{"formula": "hexagonal intermetallic ScAuIn", "sg": "#190", "xc": "r2SCAN", "mean interband ε2 from 800 to 2500 nm": 32}
{"formula": "PtAuZn2", "sg": "Pmm2", "xc": "r2SCAN", "mean interband ε2 from 800 to 2500 nm": 27}
{"formula": "orthorhombic niobium copper silicide Nb3Cu4Si4", "sg": "#71", "xc": "r2SCAN", "mean interband ε2 from 800 to 2500 nm": 28}
{"formula": "tetragonal ordered Zr0.2Ti0.8Ru", "sg": "#123", "xc": "r2SCAN", "mean interband ε2 from 800 to 2500 nm": 20}
{"formula": "Pd3PtAg3", "sg": "R-3", "xc": "r2SCAN", "mean interband ε2 from 800 to 2500 nm": 46}
{"formula": "HfZr4O", "sg": "C2/c", "xc": "r2SCAN", "mean interband ε2 from 800 to 2500 nm": 40}
{"formula": "tetragonal intermetallic YZr2Ru3", "sg": "#123", "xc": "r2SCAN", "mean interband ε2 from 800 to 2500 nm": 22}
{"formula": "Ni3Ti-type ZrPd3", "xc": "r2SCAN", "mean interband ε2 from 800 to 2500 nm": 13}
{"formula": "orthorhombic intermetallic MgHf5Ir6", "sg": "#71", "xc": "r2SCAN", "mean interband ε2 from 800 to 2500 nm": 24}
{"formula": "orthorhombic calcium manganese nitride CaMnN3", "sg": "#63", "xc": "r2SCAN", "mean interband ε2 from 800 to 2500 nm": 18}
{"formula": "orthorhombic intermetallic Y3Ga2Sn2", "sg": "#71", "xc": "r2SCAN", "mean interband ε2 from 800 to 2500 nm": 16}
{"formula": "hexagonal intermetallic SmCuSn", "sg": "#186", "xc": "r2SCAN", "mean interband ε2 from 800 to 2500 nm": 15}